First-principles data

HSE06 gives a Pt-for-Zn substitution (Pt_Zn) in Ba2ZnO3 in C2/c (substituted fraction x = 1/4) a substitution energy E_sub of 3.3 eV.
HSE06 gives a Re-for-Si substitution (Re_Si) in CaF2-type nickel disilicide (substituted fraction x = 1/32) (remark: doubtful: it includes the strain energy of another functional's geometry) a substitution energy E_sub of 0.8 eV.
r²SCAN gives Al substituting for Zn (site 4 of 5) in MgZn5S3Se3 in Cm (1 in 15) (remark: doubtful) a substitution energy E_sub of 1.4 eV.
PBEsol predicts that a Zn-for-Cu substitution (Zn_Cu) (site 3 of 3) in Sr2LaCu9 in C2/m (substituted fraction x = 1/27) has a substitution energy E_sub of -0.3 eV.
PBEsol predicts that an In-for-Zn substitution (In_Zn) (site 4 of 4) in HgZn2Se3 in P3m1 (substituted fraction x = 1/12) (remark: doubtful) has a substitution energy E_sub of 0.9 eV.
r²SCAN gives Hg substituting for Au in CsCl-type CsAu in Pm-3m (1 in 16) (remark: doubtful) a substitution energy E_sub of 0.4 eV.
PET-MAD-S 1.6 (machine-learned potential) predicts that a Si-for-Ru substitution (Si_Ru) in orthorhombic ruthenium diboride (substituted fraction x = 1/8) has a substitution energy E_sub of 3.2 eV.
PBEsol predicts that an Al-for-Sn substitution (Al_Sn) in BaAg2SnSe3Te in P1 (substituted fraction x = 1/4) (remark: doubtful) has a substitution energy E_sub of -1.1 eV.